* fluorinated bixbyite In2O3(111) at a coverage of 10.1 F atoms nm⁻², surface In atom (bonded to 3 O and 3 F; 1.9 Å below the surface's top heavy atom; one of 3 alike): r2SCAN ΔSCF on r2SCAN+rVV10 geometries (remark: its lab check passed, but had no case like this; one of several forms of this termination; its calibration, in a metal, may not carry over) core-level In 3d5/2 binding energy (from the vacuum level, calibrated to one measured line) 451.32 eV
* the aqueous equilibrium [Ni(H2O)6]²⁺ + C2H7NO ⇌ [Ni(C2H7NO)(H2O)4]²⁺ + 2 H2O, ligand, in any protonation state: ethanolamine: PBE0-D3(BJ)/SMD//B3LYP-D4 with no outer waters (remark: the same calculation in ωB97M-V/SMD missed its lab check; the method's mean absolute error on like measurements is 8.8 log units) log10 of the binding constant at 25 °C 8.8
* clean alpha-phase Al2O3(0001) substrate after WCl5 adsorption, coverage 0.73 per nm², intact: r2SCAN+rVV10 (remark: at best metastable, as a reacted form is lower in r2SCAN+rVV10; a bond of the surface opens) deformation energy of the surface 4.89 eV, deformation energy of the adsorbate 2.45 eV, interaction energy of the deformed adsorbate and surface -10.49 eV, nonlocal dispersion term of the adsorption energy -0.49 eV, zero-point energy change on adsorption 0.04 eV, highest harmonic wavenumber of the adsorbate 403 cm-1
* the reaction CH3CH(CH3)NC(CH3)(O)NCH(CH3)CH3* → iPr-amd* + O* on Cu(111), iPr-amd: N,N'-diisopropylacetamidinate: RPBE//rev-vdW-DF2 (remark: not checked against measurements) reaction energy (each species adsorbed separately) -1.63 eV
* amorphous multicomponent oxide with In, Ga and Zn cations in a mole ratio of 3:1:1, O atom (bonded to 3 In and 1 Ga at 1.88 to 2.38 Å), defect-free, quenched sample 4: LAK on r2SCAN geometries (remark: such values missed their lab check; a learned potential made the glass) quadrupole coupling C_Q of ¹⁷O -3.19 MHz
* isolated Mg⁰–Rh⁰ atom pair, lowest electronic state found, head-on collision, by centre-of-mass energy: scalar-relativistic r2SCAN (remark: not checked against measurements) distance of closest approach (at 1000 eV) 0.507 Å, distance of closest approach (at 3000 eV) 0.3374 Å
* bare NiAl(110) following hydrogen adsorption, 17.3 × 10¹⁴ cm⁻² H added, 0.92 nm² cell: r2SCAN+rVV10 (remark: from a provisional projection) mean ICOHP of the intact back bonds to Ni before the modification (surface Al bonded to 2 H of the added atoms) -1.42 eV, mean ICOHP of the intact back bonds to Ni after the modification (surface Al bonded to 2 H of the added atoms) -1.29 eV
* AlN(10-10) (clean surface), C atom (bonded to 3 H and Al, and to Al of the surface) of intact adsorbed AlMe3, coverage 1.08 per nm²: r2SCAN ΔSCF on r2SCAN+rVV10 geometries (remark: not checked against measurements; at best metastable, as a reacted form is lower) core-level C 1s binding-energy shift (relative to C bonded to 3 H and Al in gaseous AlMe3) -0.62 eV, initial-state part of the C 1s shift (relative to C bonded to 3 H and Al in gaseous AlMe3) 0.81 eV, final-state (screening) part of the C 1s shift (relative to C bonded to 3 H and Al in gaseous AlMe3) -1.43 eV